DFT results

Tetraisopropoxohafnium adsorbed on a full inhibitor layer of (dimethylamino)trimethylsilane (bound by SiMe3(NMe2) + H* → SiC3H9* + C2H7N; 2.5 per nm²), less one molecule per cell, on OH-terminated amorphous HfO2 (6.7 OH nm⁻²) (1.19 nm² supercell) was studied in ωB97M-V//r²SCAN+rVV10 (remark: not checked against measurements; one patch of a glass that a learned potential made), where its molecular adsorption energy (negative if bound) equals -1.38 eV. Within r²SCAN+rVV10, H2 adsorbed on TiN(111), with a full layer of O in the places of the next N, and H on one O in three, carrying the product of O-H* + Ru(dmbd)(CO)3 → O-Ru(CO)3(dmbd·H)* (0.93 nm² supercell) (remark: not checked against measurements; includes a rearrangement of the surface) is found to have a molecular adsorption energy (negative if bound) of -0.26 eV. Within optB88-vdW//r²SCAN+rVV10, H2 adsorbed on amorphous MoO3 with 4.1 OH per nm² (a model of molybdenum's native oxide), carrying the product of MoOCl4 → MoOCl3* + Cl* (1.46 nm² supercell) (remark: not checked against measurements; one patch of a glass that a learned potential made; the precursor's own reaction is doubtful) is found to have a molecular adsorption energy (negative if bound) of -0.03 eV. Within rev-vdW-DF2//r²SCAN+rVV10, H2 adsorbed on a full inhibitor layer of acetylacetone (enol) (bound by Hacac → C5H7O2* + H*; 2.6 per nm²) on bare TiSi2(001) in the C54 phase (1.57 nm² supercell) (remark: r2SCAN+rVV10 missed its lab check on layers' densities and losses; the slab has a lower form) is found to have a molecular adsorption energy (negative if bound) of -0.07 eV.